Computed values

LAK with a full core hole on r²SCAN geometries run on a-InGaZnO4 (cooling rate 270 K/ps), O atom (neighbours Ga at 1.85 Å (which has 4 O), Ga at 1.89 Å (4 O), In at 2.09 Å (5 O)), melt-quench model no. 6, without defects, 1 eV smearing, energy calibration from the experimental ZnO peak position (remark: not checked against measurements; a learned potential made the glass) finished: maximum cross-section σ_max of the 1st of 3 O K-edge absorption peaks = 1.29 Mb, O K-edge XAS intensity at the top of peak 2 of 3 (as a cross section) = 0.51 Mb, σ_peak (O K-edge XAS, peak 3 of 3) = 0.49 Mb
LAK on r²SCAN geometries run on amorphous In-Zn oxide (In:Zn = 2:1), O atom (bonded to 2 In; to 2 In and 1 Zn without the defect; 1.55 Å from the defect) at an O vacancy holding two H (charge +2; as one H on metal and a hydroxyl; the missing O was bonded to 2 In and 2 Zn; nearest metals Zn at 2.2 Å, In at 2.2 Å, Zn at 2.3 Å, In at 2.6 Å and In at 2.9 Å) (remark: such values missed their lab check; a learned potential made the glass; includes a lasting rearrangement of the glass) finished: ¹⁷O C_Q = 4.13 MHz
harmonic transition-state theory on optB88-vdW//rev-vdW-DF2 run on conversion of the ring species cyclo[CH2CH2CH2CH2CH2CH2CHCH]* to cyclo[CH2CH2CH2CHCH2CH2CHCH]* with release of H* onto Pt(111) (remark: the same calculation in rev-vdW-DF2 missed its lab check on barriers) finished: log10 of the forward rate constant in s⁻¹ at 200 °C = 2.7, log10 of the forward rate constant in s⁻¹ at 300 °C = 4.4, log10 of the forward rate constant in s⁻¹ at 400 °C = 5.6, log10 of the site-normalized backward rate constant in s⁻¹ at unit coverages, 300 °C = 4.8, log10 of the reaction probability per gas-surface collision at 300 °C = 0.0
r²SCAN+rVV10 run on GaAs(110) slab, initially bare, with O surface coverage of 4.4 atoms per square nanometre, surface unit cell of 1.35 nm² (remark: a rebuilt layer, which a real surface needn't reach; from a provisional projection) finished: mean ICOHP of the O–Ga bonds of added O with 1 As and 1 Ga neighbors = -6.36 eV, mean oxygen–gallium bond order ICOBI for newly added oxygen bonded to 1 arsenic and 1 gallium = 0.68, mean O-As ICOHP for added O bonded to 1 As and 1 Ga = -8.00 eV, ICOBI O–As bond order averaged over added O with 1 As and 1 Ga neighbors = 0.94
DFT-r2SCAN run on RuSi in Pm-3m, in tension along [211], other stresses relaxed finished: tensile modulus at low strain = 241 GPa
r²SCAN+rVV10 run on non-crystalline Al2SiO5, reaction Al-O + NH3 → Al-NH2 + H-O of one molecule with one Al-O bond, single 1.7 Å bond picked for low TS energy, attacked Al 4-fold coordinated by O, leaving O 2-fold coordinated by Al, bond angle at that O 126° (remark: not checked against measurements; a learned potential made the glass; other bonds change too; the search is unsure in glasses with a metal) finished: energy of the unreacted molecule adjacent to the bond vs. the isolated molecule and guest-free glass = -0.92 eV
PBEsol on rescaled r²SCAN geometries run on Ta4N3 in I4/mmm, No. 139, H interstitial defect, 1 bar H2 atmosphere, in the absence of compound formation (remark: not checked against measurements; beyond the dilute limit, so only a formal value) finished: log₁₀ ceq (dissolved H atoms per host atom, T = 100 °C) = 2.5, log₁₀ ceq (dissolved H atoms per host atom, T = 400 °C) = -0.3, log₁₀ ceq (dissolved H atoms per host atom, T = 800 °C) = -1.6
r²SCAN+rVV10 run on hydroxylated α-Al2O3(0001) termination with 15.3 μ-OH/nm², N atom (in a molecule with no bond to the surface; bonded to 2 H and C; accepting an H bond from O) of intact adsorbed (3-aminopropyl)triethoxysilane, surface concentration Γ = 0.73 nm⁻² finished: shortest N–H bond = 1.01 Å, maximum N–H bond length = 1.02 Å, length of the N–C bond = 1.46 Å, d(H···A) of the H-bond accepted from O = 1.82 Å, z − z(top heavy atom of the adsorbate-free surface) = 2.5 Å
DFT-r2SCAN run on amorphous Ga2O3 (a-Ga2O3), O atom (bonded to 3 Ga; 3.17 Å from the defect) at an O vacancy holding one H (charge -1; as H on metal; the missing O was bonded to 3 Ga; nearest metals Ga at 1.5 Å, Ga at 1.8 Å, Ga at 2.2 Å, Ga at 3.3 Å and Ga at 3.4 Å) (remark: not checked against measurements; a learned potential made the glass; metals trap two of the electrons; without the cell's charged background, about 0.2 eV higher per unit of positive charge; with the core hole its sign may differ) finished: initial-state O 1s core-level binding energy shift relative to the O average in the defect-free film = 0.28 eV, ΔEB(O 1s, initial state) with respect to the same site in the defect-free cell = 0.03 eV
ωB97M-V//ωB97X-D3(BJ) run on gaseous Mo(NCMe)2, name: bis(acetonitrile)molybdenum finished: ΔE for cation relaxation from the neutral equilibrium structure to a rearranged structure = -2.43 eV, ΔE_relax (anion, neutral geometry → anion geometry) = -0.45 eV
DFT-HSE06 run on C in Fd-3m, No. 227, substitutional Pd dopant, net magnetization 1 μB (q = +1), 2 μB (q = 0) (remark: the spin is unsure; such values missed their lab check) finished: PL FWHM (0 K, electron capture, initial charge +1) = 0.18 eV, PL band width W(0 K) for hole capture by the 0 state = 0.22 eV
DFT-r2SCAN run on WN in Pm-3m, No. 221, interstitial Cd (Cd_i) diffusion (remark: not checked against measurements) finished: 3D migration barrier = 4.78 eV, formation energy of the highest transition state for Cd migration, referenced to bulk Cd = 9.52 eV, ΔE (true interstitial − most stable form, on a host atom's site) = 0.29 eV, Em for the direct interstitial mechanism, solute never residing on a host site = 4.49 eV
DFT-r2SCAN run on amorphous indium-gallium oxide (1:2 In:Ga), Ga atom (bonded to 5 O at 1.88 to 2.16 Å), quenched, defect-free, sample ID 5 (remark: such values missed their lab check; a learned potential made the glass) finished: ⁷¹Ga quadrupolar coupling constant C_Q = 22.1 MHz, EFG asymmetry parameter η = 0.66
r²SCAN+rVV10 run on anatase TiO2(001) fluorinated with 4.7 terminal F nm⁻², with 4.7 O nm⁻² each exchanged for 2 F, reaction O(surface) + 2 HF(g) → 2 F(surface) + H2O(g), surface unit cell of 1.28 nm² (remark: not checked against measurements; a rebuilt layer, which a real surface needn't reach) finished: mean reaction energy between zero coverage and this coverage = -1.51 eV, mean ΔE_rxn from 3.1 nm⁻² up to this coverage = -1.48 eV
LC-ωPBE-D3(BJ)/SMD//B3LYP-D4 run on HF-mediated Hf–O bond scission in the HfO2 model cluster Hf(OH)3-OHf(OH)3 in water, +1 explicit H₂O, etchant 1 mol/L, metal coordinates the incoming group first (remark: this method missed its lab check; includes the metal's uptake of water; the metal may hold too few waters; forms with a further bridge, which can be much lower, were left out) finished: Gibbs free energy of association of the separated reactants into the reactant complex at 25 °C = -22.4 kJ/mol, Gibbs energy of activation for TS1 measured from the separated reactants (Hf-F formation and H transfer, 25 °C) = -7.3 kJ/mol, G(first intermediate) − G(separated reactants) at 25 °C (intermediate with the bond intact and a new non-water group on the metal) = -84.5 kJ/mol, Gibbs energy ΔG of transition state 2 (transfer of hydrogen) relative to the infinitely separated reactants at 25 °C = -42.6 kJ/mol, relative Gibbs energy ΔG of INT2 (bond uncleaved, incoming non-water group bound to the metal, 25 °C, separated reactants as zero) = -85.7 kJ/mol, G_rel of the 3rd TS (Hf-O bond-breaking step, T = 25 °C, zero at isolated reactants) = -18.9 kJ/mol
PBEsol ΔSCF on r²SCAN+rVV10 geometries run on clean p(2×2)-reconstructed Si0.5Ge0.5(100) surface with asymmetric dimers, C atom (bonded to 3 H and C; one of 2 alike) of intact adsorbed Ru(EtCp)2, surface concentration Γ = 0.82 nm⁻² (remark: not checked against measurements; one random arrangement of the alloy; partly dissociated, with a bond stretched by over 18%) finished: core-level C 1s binding-energy shift (relative to C bonded to 3 H and C in gaseous Ru(EtCp)2) = -0.42 eV
r²SCAN-D4/SMD//B3LYP-D4 run on Si-Si scission by NH3(aq) (Si model cluster: Si(SiH3)2(OH)-SiH3), 3 extra explicit H2O, [etchant] = 1 M, associative pathway (remark: this method missed its lab check; no saddle was found, so a constrained structure stands in for it) finished: first transition-state free energy referenced to the reactants at infinite separation (silicon–nitrogen bond formation, 25 °C) = 57.0 kJ/mol, Gibbs energy change from the separated reactants to transition state 2 (Si–Si bond scission) at 25 °C = 118.1 kJ/mol
r²SCAN+rVV10 run on tetragonal SrTiO3(001), SrO-ended, hydroxylated and restructured, bearing OH bridged between two Sr as well as lattice OH, with 6.6 OH nm⁻² replaced by F, reaction OH(surface) + HF(g) → F(surface) + H2O(g), surface unit cell of 1.21 nm² (remark: not checked against measurements) finished: mean reaction energy between zero coverage and this coverage = -0.62 eV, mean ΔE_rxn from 5.0 nm⁻² up to this coverage = -0.47 eV
DFT-PBEsol run on amorphous SiO2 surface with 4.1 OH groups per nm², band of the O-H stretch of OH bonded to Hf (one mode per cell) at the reacting site after the step (O)2HfCl2* + H2O → (O)2HfCl(OH)* + HCl (earlier: HfCl4 binds at O-H and loses Cl as HCl, then the grafted group loses Cl as HCl to another O-H), 1.5 nm² supercell (remark: one small patch, and a learned potential made the glass; the product may have lower forms) finished: mean bond length ⟨r⟩ of the stretching bonds = 0.967 Å
DFT-r2SCAN run on cubic CaF2, Na-on-Ca substitution neighboring interstitial F, minimum-energy configuration at every charge state (remark: one charge would lose its carrier to a band; not checked against measurements) finished: (+/0) charge transition level above the VBM = -0.12 eV, pressure derivative of the (+1/0) level position above the valence-band maximum = -13 meV/GPa, pressure coefficient of EC − ε(+1/0) = 80 meV/GPa
CCSD(T)//ωB97X-D3(BJ) run on ZrCl4(CO) → ZrCl4 + CO (gas phase) (remark: not checked against measurements) finished: bond dissociation energy at 0 K = 0.23 eV
DD-RSH-CAM run on monoclinic HfO2 in P21/c, As on O's site, on the 4e site with 3 Hf + 1 O neighbours at a mean 2.19 Å finished: nearest-neighbor As-Hf distance (charge state -3) = 2.45 Å, As dopant offset from the lattice site at q = -3 = 1.32 Å
r²SCAN+rVV10//rev-vdW-DF2 run on Al(CH3)2Cl adsorbed on the Al-terminated Al3Ta(110) surface pre-covered by 5.7 I nm⁻², 1.4 nm² surface supercell (remark: the same calculation in rev-vdW-DF2 missed its lab check on clean surfaces; it binds differently on the clean surface) finished: change in adsorption energy relative to the clean surface (positive = weaker binding) = 0.62 eV
DFT-PBEsol run on B diffusion along the coincidence interface of Ru(0001) with Ti-terminated TiN(111), matched at 16:13 surface cells, rotated by 13.9°, TiN strained by 0.3% and 0.3% (remark: the same calculation in r2SCAN missed its lab check; an idealized interface) finished: segregation energy relative to the most stable site in bulk Ru (negative = favourable) = -1.14 eV
DFT-r2SCAN run on zinc-blende GaP in F-43m, Os on Ga's site, charge +1, atom: Ga with 4 P at 2.35 to 2.41 Å, 3.9 Å from the defect finished: ground-state Bader charge of Ga = 0.78 e, Δq_Bader(Ga) relative to the pristine bulk = -0.02 e
DFT-HSE06 run on bixbyite Y2O3, interstitial Ni (Ni_i) diffusion, path: the lowest for long-range travel, charge +2 (remark: the supercell may bias an open shell's anisotropy; not checked against measurements) finished: lowest eigenvalue of the saddle-point elastic dipole tensor relative to the orientation-averaged ground state (positive for lattice expansion) = -3.7 eV, middle eigenvalue of ΔP = P_saddle − ⟨P_ground state⟩, with ⟨ ⟩ the average over orientations (positive for lattice expansion) = 6.0 eV, max. principal value of the migration dipole tensor, transition state minus orientational average of the ground state (> 0 for expansion) = 8.1 eV
rev-vdW-DF2 with HSE06 band edges run on ordered Ga0.25Al0.75P in P-43m, No. 215, Na-on-Ga substitution, atomically ordered alloy, each species in equilibrium with its pure elemental phase (remark: not checked against measurements) finished: ΔHf (EF = E_VBM + Eg/2) = 2.66 eV, ground-state defect charge for EF − EV = Eg/2 = -2 e
LAK on r²SCAN+rVV10 geometries run on γ-InSe in space group R3m with Cd on 6.25% of its In sites, N(Cd) = 1.1×10²¹ cm⁻³, bulk layered, fixed cell of the undoped crystal (r2SCAN+rVV10), periodic neutral dopants, lower-half site (along z) with 3 Se and 1 In nearest neighbors, 3m site, SOC excluded (remark: not checked against measurements; another form is close in energy, and other methods may prefer it) finished: doping-induced valence band edge shift (aligned at the host cores) = 0.157 eV, valence-band-edge spectral weight after doping = 93 %, Cd share of the VB edge = 2.7 %, spin splitting at the top of the valence band (E_minority − E_majority) = 0.150 eV, host-core-aligned shift of the conduction band minimum (CBM) with doping = 0.091 eV, remaining spectral weight at the bottom of the conduction band = 95 %
DFT-r2SCAN run on amorphous Ga-Zn oxide (Ga:Zn = 2:1), Ga atom (bonded to 4 O; 3.23 Å from the defect) at interstitial H (charge +1; as a hydroxyl; nearest metals Ga at 2.5 Å, Zn at 2.6 Å, Ga at 3.2 Å, Zn at 3.3 Å and Ga at 3.3 Å) (remark: not checked against measurements; a learned potential made the glass; includes a lasting rearrangement of the glass; without the cell's charged background, about 0.2 eV higher per unit of positive charge; with the core hole its sign may differ) finished: initial-state Ga 1s core-level binding energy shift relative to the Ga average in the defect-free film = -0.34 eV, ΔEB(Ga 1s, initial state) with respect to the same site in the defect-free cell = 0.16 eV
DFT-r2SCAN run on amorphous indium-gallium oxide (2:1 In:Ga), In atom (bonded to 7 O; 3.61 Å from the defect) at interstitial H (charge -1; as H on metal; nearest metals Ga at 1.7 Å, In at 2.2 Å, In at 2.8 Å, Ga at 2.9 Å and Ga at 3.1 Å) (remark: such values missed their lab check, which had only other elements; a learned potential made the glass; the structure isn't a minimum in HSE06; usually not the lowest form at this charge) finished: ¹¹⁵In NQCC (C_Q) = -235 MHz, EFG asymmetry parameter η = 0.62
HSE06 on r²SCAN geometries run on In-Ga-Zn oxide (amorphous, 2:3:1 metal atomic ratio), Zn atom (bonded to 5 O; 3.32 Å from the defect) at an O vacancy holding two H (charge 0; as two H on metals; the missing O was bonded to 1 In, 2 Ga and 1 Zn; nearest metals Ga at 2.0 Å, Ga at 2.2 Å, In at 2.3 Å, Zn at 2.8 Å and Ga at 3.4 Å) (remark: such values missed their lab check; a learned potential made the glass) finished: nuclear quadrupole coupling constant C_Q of ⁶⁷Zn = 20.5 MHz
r²SCAN with HSE06 band edges run on wurtzite BeO, Mg interstitial defect (remark: a lower state may be missing; the guest may have taken a host atom's site; the carriers may be the host's own) finished: zero-phonon energy for hole capture at a centre of charge 0 = 6.41 eV, structural relaxation energy after a defect of charge 0 captures a hole = 2.16 eV, average phonon energy for hole capture in charge state 0 = 96 meV, Huang–Rhys factor S (lower bound, hole capture, q = 0) = 22.4, classical barrier for nonradiative hole capture in charge state 0 = 2.09 eV, PL band width W(300 K) for hole capture by the 0 state = 1.10 eV